compound; case; functional; remark; dissociation energy at 0 K [eV]
the gas-phase dissociation BCl3(NHMe2)⁻ (in loosely held pieces) → BCl2(NHMe2)⁻ (as loosely held pieces) + Cl; -; ωB97M-V//ωB97X-D3(BJ); "not checked against measurements; the ion is at best metastable; a dipole-bound anion wouldn't show in this basis"; 4.08
gas-phase elimination of atomic fluorine from SiFCl2I⁺ yielding SiCl2I⁺; -; ωB97M-V//ωB97X-D3(BJ); not checked against measurements; 4.16
SiHFClI⁻(g) → SiHFCl⁻(g) + I(g); -; ωB97M-V//ωB97X-D3(BJ); not checked against measurements; 1.84
gas-phase dissociation WOF4(NHMe2)⁺ (in loosely held pieces) → WOF3(NHMe2)⁺ + F; -; ωB97M-V//ωB97X-D3(BJ); not checked against measurements; 3.06
gas-phase dissociation Y(SiH3)3⁺ (rearranged) → Y(SiH3)2 + SiH3⁺; -; ωB97M-V//ωB97X-D3(BJ); not checked against measurements; 4.00
gas-phase dissociation B(SiMe3)Cl2⁻ → B(SiMe3)Cl + Cl⁻; -; ωB97M-V//ωB97X-D3(BJ); not checked against measurements; 2.13
gas-phase elimination of atomic iodine from C2F3I⁺ yielding C2F3⁺; parent molecule: trifluoroiodoethylene; ωB97M-V//ωB97X-D3(BJ); "not checked against measurements; a ground state's spin is unsure"; 3.55
gas-phase dissociation Ti(O)H2⁺ (rearranged) → TiH2⁺ (rearranged) + O; -; ωB97M-V//ωB97X-D3(BJ); "not checked against measurements; unsure, as CCSD(T) disagrees"; 6.62